DFT results

formula & symmetry & functional & result & experiment \\
\hline
chalcopyrite CuAlSe$_2$ & I-42d, No. 122 & HSE & theoretical minimum direct energy gap 2.28 eV; theoretical energy gap including spin-orbit interaction 2.24 eV; density ρ 4.70 g/cm^3; formation energy with respect to competing phases -77 meV/atom & band gap 2.67 eV (chalcopyrite), band gap 2.67 eV (chalcopyrite, 298 K), density 4.7 g/cm³ (chalcopyrite) \\
CrB-type SrSi & - & PBEsol with the coupling to phonons & Sommerfeld coefficient 2.08 mJ/(mol K²) & - \\
Cd1 Cu2 Ge1 S2 Se2 (100) & C2, No. 5 & r²SCAN & IP 5.03 eV & - \\
Fe4 Zn1 & Fmmm, No. 69 & Meep, on r²SCAN & contrast of the reticle's dense line/space pattern 95.6 %; mask-induced best-focus difference between two pitches 8.9 nm & - \\